DFT results

## reaction N2H4* → 2 NH2* on Ir(211) precovered with 1.6 (MeCp) per nm², cell cross-section 1.82 nm^2
r2SCAN+rVV10//rev-vdW-DF2 results
remark: the same calculation in rev-vdW-DF2 missed its lab check on clean surfaces' barriers; any barrier to entering the layer is left out
E_a,app (from the gas-phase reactant): -1.63 eV

## reaction Ru(CH2CHCHCH2)(PhEt)* → Ru(CH2CHCHCH2)* + PhEt* on Ru(0001) precovered with 10.1 H per nm², 1.59 nm² cell, PhEt: ethylbenzene
rev-vdW-DF2 results
remark: this method missed its lab check on clean surfaces' barriers; the search may have missed a lower arrangement of the layer
E_a,app (from the gas-phase reactant): -2.66 eV